Simulation summary

Ba3Pd4Zn4 (I-43m) / r2SCAN meta-GGA / cell volume per atom 23.4 Å^3/atom
LaNiAs₂ (P4/nmm) / r2SCAN meta-GGA / cell volume per atom 20.5 Å^3/atom
MnCu₃Al₄(110) surface (P4/mmm), 8.2 Å thick / DFT (PBEsol) / vacuum work function 4.61 eV
BeZn₄Se₃Te₂ (Imm2) / PET-OMAD-S+D3(BJ) (machine-learned potential) / frequency of the lowest Γ-point optical mode (negative values denote imaginary frequencies) 44.00 cm^-1
Hf₅Te₄ (I4/m), substitutional molybdenum on the hafnium site (12-fold site), dopant: Mo, 20% / r2SCAN+SOC / density of states within about 0.4 eV of the Fermi energy 0.453 states/eV per atom
Pt6PdNi (P4/mmm), neutral Pt vacancy (next to 4 Ni and 8 Pt), 32-atom cell, from the pure elements / BEEF-vdW (remark: doubtful: it includes the strain energy of another functional's geometry) / E_form 0.57 eV
Al₈As₇Sb (Cm) / r2SCAN meta-GGA / lattice parameter a 13.45 Å / b-axis length 4.061 Å / cell length c 14.06 Å
Ca₃SeTe₂ (P-3m1) / DFT (PBEsol) / effective mass of electrons 0.34 mₑ